First-principles data

Crystal, Symmetry, System, Theory, Remark, Result
hydroxylated α-Al₂O₃(0001) (15.3 bridging OH/nm²), -, "band of the O-H stretch of hydrogen-bonded OH bonded to two Al (one mode per cell) at the reacting site before the step Ru(dmbd)(CO)3 → Ru(dmbd)(CO)2* + CO (dmbd = 2,3-dimethylbutadiene), A_cell = 1.4 nm²", r2SCAN+rVV10, such values missed their lab check in r2SCAN+rVV10; rough for a hydrogen-bonded group, anharmonic wavenumber estimated from a Morse potential 3375 1/cm
initially unpassivated InP(110) with nitrogen adsorbed to an areal density of 1.4 atoms/nm², -, A = 1.47 nm² per surface cell, HSE06//r2SCAN+rVV10, "a rebuilt layer, which a real surface needn't reach; r2SCAN+rVV10 missed its lab check on level shifts; this coverage is unstable against its neighbours, or a lower structure was missed", "change in the vacuum level from the unmodified surface, with potentials aligned deep in the slab 0.32 eV"
polar orthorhombic (Pca21) ZrO2 with Al on 3.12% of the cation sites and V on 3.12% of the cation sites, -, "stress-free, one quasi-random Zr30AlVO64 cell", r2SCAN+rVV10, -, average Bader charge of Al 2.59 e; average Bader charge of Zr 2.69 e; average Bader charge of V 2.36 e; average Bader charge of O -1.34 e
bare Ag(111), -, "ordered monolayer of the carboxylic acid C12H22O2 (R-COOH → RCOO* + ½ H2, R = undec-10-enyl), 3.97 molecules per nm², 2 per cell", rev-vdW-DF2, this kind of calculation missed its lab check, "monolayer thickness (top atom of the uncoated surface to top atom of the molecules, excluding H) 12.2 Å"
CuAl2, I4/mcm, "V on Al's site, rich limits set by the pure elements or spontaneous vacancies, ignoring other compounds", PBEsol on r2SCAN geometries, not checked against measurements, "V impurity formation energy in the Cu-rich limit, referenced to bulk V 0.54 eV; V impurity formation energy in the Al-rich limit, referenced to bulk V 0.80 eV"
cuprite (cuprous oxide), -, interstitial silver, DD-RSH-CAM, this charge state isn't settled, "shortest Ag–O bond length, q = +1 2.28 Å; shortest Ag–Cu bond length, q = 0 2.44 Å"
near-surface H out-diffusion in W(100), -, "hydrogen coverage 1.2 nm⁻², from the most favorable site 2.15–4.3 Å beneath the surface to the most favorable one at most 2.15 Å beneath it, neglecting quantum tunneling", BEEF-vdW + harmonic transition-state theory on rescaled rev-vdW-DF2 geometries and vibrations, the same calculation in rev-vdW-DF2 missed its lab check, log10 k (k in s⁻¹) at 200 °C 9.9; log10 k (k in s⁻¹) at 300 °C 10.5; log10 k (k in s⁻¹) at 400 °C 10.9
nitrogen on the oxygen site near the interface of a-Al₂O₃ on a-InGaZnO₄, -, "0.6 Å into the amorphous InGaZnO4 from interface 2, at a site bonded to 1 Al + 1 Ga + 1 In, Fermi level at the VBM of amorphous InGaZnO4, against N2 molecules and O2 molecules", HSE06, one site in one model; not checked against measurements, formation energy of the defect with charge q = 0 4.80 eV; formation energy of the defect with charge q = -1 7.06 eV
the reaction CH3OH* + O* → CH3O* + OH* on Mo(110) precovered with 6.2 O per nm², -, 1.12 nm² cell, optB88-vdW//rev-vdW-DF2, not checked against measurements, ΔE_rxn (species adsorbed separately) -0.50 eV
a-InGaO (In:Ga = 1:5), -, "O atom (bonded to 3 Ga; 3.92 Å from the defect) at interstitial H (charge +1; as a hydroxyl; nearest metals Ga at 2.4 Å, Ga at 2.5 Å, Ga at 2.6 Å, Ga at 2.8 Å and Ga at 3.1 Å)", HSE06 on r2SCAN geometries, such values missed their lab check; a learned potential made the glass; includes a lasting rearrangement of the glass, ¹⁷O QCC (C_Q) 5.93 MHz
chlorinated monoclinic HfO₂(-111) surface at a Cl coverage of 9.2 nm⁻², -, "ligand transfer Cl* + HCOOH → HCOO* + HCl, which hands HCOO to a top Hf atom (originally bonded to 4 O and 3 Cl), A = 1.31 nm² per surface cell", RPBE//r2SCAN+rVV10, not checked against measurements; a far lower form of the product probably exists; includes a rearrangement after desorption; includes the strain of a crowded layer; the product has a lower form, ΔE_des of the gaseous product -0.11 eV
Pr-doped tetragonal (P42/nmc) HfO₂ with Pr on 18.8% of cation sites and compensating vacancies on 4.69% of O sites, -, "fully relaxed, single Hf₂₆Pr₆O₆₁ SQS", r²SCAN, "not checked against measurements; the tetragonal cell is distorted, and is tetragonal only on average; nearer to cubic than to tetragonal", short lattice constant of the pseudocubic cell 5.168 Å; intermediate-length cell edge in the pseudocubic setting 5.179 Å; maximum pseudocubic lattice parameter 5.204 Å